platinum (space group Fm-3m), isolated [110] wire in vacuum, 1.72 nm in diameter,, 43 atoms per repeat; DFT (PBEsol); mean bond-length relaxation (d_relaxed − d_ideal)/d_ideal from the ideal cut: -0.7 %; maximum transverse internuclear separation d_max in the wire: 16.1 Å
β-Si3N4 (0001) with surface densities of 6.0 nm⁻² for NH2 and 6.0 nm⁻² for NH, C atom (in C5H5Mg; bonded to H and 2 C; one of 3 alike) of the adsorbed product of the step N-H* + MgCp2 → N-Mg(C5H5)* + CpH, coverage 0.67 per nm²; PBEsol ΔSCF on r²SCAN+rVV10 geometries (remark: its lab check passed, but had no case like this; the product may have lower forms); C 1s core-electron binding energy (CEBE) from the adsorbate-free substrate's vacuum level on a scale anchored to one measured line: 287.74 eV